- In3GaSe3S (Pm): PBE+D3(BJ) mean interlayer distance 8.168 angstrom
- BiTaS2Se2 (Cm): PBE+D3(BJ) mean interlayer distance 6.028 angstrom
- beta-V2O5 (P21/m): PBE+D3(BJ) mean interlayer distance 7.270 angstrom
- HfSnSe4 (C2/m): PBE+D3(BJ) mean interlayer distance 6.014 angstrom
- PdTaNbS6 (Cm): PBE+D3(BJ) mean interlayer distance 5.684 angstrom
- WSSe (Cm): PBE+D3(BJ) mean interlayer distance 6.256 angstrom
- MgAl2H8 (P-3m1), two-dimensional (2D) nanosheet, N = 2 layers: PBE+D3(BJ) (remark: doubtful) mean interlayer distance 5.813 angstrom
- ZnPS3 (C2/m): r2SCAN+D3(BJ) mean interlayer distance 6.423 angstrom
- HfZrS4 (P2/m): PBE+D3(BJ) mean interlayer distance 5.731 angstrom
- NbWSe4 (C2/m): r2SCAN+D3(BJ) mean interlayer distance 6.442 angstrom
- WMoS4 (C2/m): PBE+D3(BJ) mean interlayer distance 6.049 angstrom
- WMoSTe3 (C2/m): rVV10 mean interlayer distance 6.958 angstrom